Simulation summary

compound; system; method; remark; ΔBE(C 1s) vs. gas-phase TEMAHf (reference C bonded to 2 H, N and C) [eV]
a-SiO2 with OH coverage of 4.1 nm⁻²; "C atom (in C6H16HfN2; bonded to 2 H, N and C; one of 2 alike) of the adsorbed product of the step O-H* + O-Hf(NEtMe)3* → (O)2Hf(NEtMe)2* + HNEtMe (earlier: Hf(NEtMe)4 binds at O-H and loses NEtMe as HNEtMe), coverage 0.69 per nm²"; PBEsol ΔSCF on r2SCAN+rVV10 geometries; "not checked against measurements; one small patch, and a learned potential made the glass; the surface is metastable, as it has a lower form; the product may have lower forms"; 0.17